Calculations on a (100)-oriented CaAg₂GaS₄ surface (I-42m) (film thickness 13.6 Å) with hybrid DFT (HSE06) yield a N(E) within ~0.2 eV of EF of 0.291 states/eV per atom. With r²SCAN+D3(BJ)-ATM, we obtain for GaAl3N3As (P3m1) a N(E) within ~0.2 eV of EF of 0.088 states/eV per atom. With hybrid DFT (HSE06), we obtain for the (110) surface of Au4Si (I-42m) (15.9 Å film) a N(E) within ~0.2 eV of EF of 0.102 states/eV per atom. With hybrid DFT (HSE06), we obtain for ScTi3 (Pmmn) a N(E) within ~0.2 eV of EF of 0.629 states/eV per atom.